{"compound": "MgNiRhGa", "space_group": "No. 216", "method": "DFT (r2SCAN)", "nearest-neighbour bond length d(Mg–Ni) [angstrom]": 2.58, "nearest-neighbour bond length d(Mg–Rh) [angstrom]": 2.58, "nearest-neighbour bond length d(Ni–Ga) [angstrom]": 2.58}
{"compound": "Pa(SO4)2F", "space_group": "No. 164", "method": "DFT (r2SCAN)", "nearest-neighbour bond length d(S–O) [angstrom]": 1.43, "nearest-neighbour bond length d(Pa–O) [angstrom]": 2.24, "nearest-neighbour bond length d(Pa–F) [angstrom]": 2.33}
{"compound": "Tl5Te2Cl", "space_group": "No. 140", "method": "r2SCAN+rVV10", "nearest-neighbour bond length d(Tl–Cl) [angstrom]": 3.16, "nearest-neighbour bond length d(Tl–Te) [angstrom]": 3.19}
{"compound": "TaNb3Ga2B2", "space_group": "P3m1", "method": "DFT (r2SCAN)", "nearest-neighbour bond length d(Nb–B) [angstrom]": 2.23, "nearest-neighbour bond length d(Ta–B) [angstrom]": 2.23, "nearest-neighbour bond length d(Nb–Ga) [angstrom]": 2.82}
{"compound": "HfFeSn", "space_group": "No. 189", "method": "DFT (r2SCAN)", "nearest-neighbour bond length d(Fe–Sn) [angstrom]": 2.64, "nearest-neighbour bond length d(Hf–Fe) [angstrom]": 2.84}
{"compound": "HoFe4Al8", "space_group": "I4/mmm", "method": "DFT (r2SCAN)", "nearest-neighbour Fe–Fe distance [angstrom]": 2.50, "nearest-neighbour bond length d(Fe–Al) [angstrom]": 2.52, "nearest-neighbour bond length d(Ho–Al) [angstrom]": 2.97}
{"compound": "MnNi6As", "space_group": "P4/mmm", "method": "DFT (r2SCAN)", "nearest-neighbour bond length d(Mn–Ni) [angstrom]": 2.51, "nearest-neighbour bond length d(Ni–As) [angstrom]": 2.51, "nearest-neighbour Ni–Ni distance [angstrom]": 2.51}
{"compound": "Cu2NiAsO6", "space_group": "C2/c", "method": "r2SCAN+U", "nearest-neighbour bond length d(As–O) [angstrom]": 1.72, "nearest-neighbour bond length d(Ni–O) [angstrom]": 1.88, "nearest-neighbour bond length d(Cu–O) [angstrom]": 1.92}
{"compound": "MgIn6Ga", "space_group": "P4/mmm", "method": "DFT (r2SCAN)", "nearest-neighbour bond length d(In–Ga) [angstrom]": 3.21, "nearest-neighbour In–In distance [angstrom]": 3.21, "nearest-neighbour bond length d(Mg–In) [angstrom]": 3.21}
{"compound": "Cu3Au3Zn2", "space_group": "No. 71", "method": "DFT (r2SCAN)", "nearest-neighbour bond length d(Au–Zn) [angstrom]": 2.65, "nearest-neighbour bond length d(Cu–Zn) [angstrom]": 2.65, "nearest-neighbour bond length d(Cu–Au) [angstrom]": 2.70}
{"compound": "BaMg4AuZn2", "space_group": "R-3m", "method": "DFT (r2SCAN)", "nearest-neighbour bond length d(Mg–Au) [angstrom]": 2.62, "nearest-neighbour bond length d(Mg–Zn) [angstrom]": 2.70, "nearest-neighbour bond length d(Ba–Mg) [angstrom]": 3.67}
{"compound": "Sc2CoZn", "space_group": "No. 225", "method": "DFT (r2SCAN)", "nearest-neighbour bond length d(Sc–Co) [angstrom]": 2.81, "nearest-neighbour bond length d(Sc–Zn) [angstrom]": 2.81}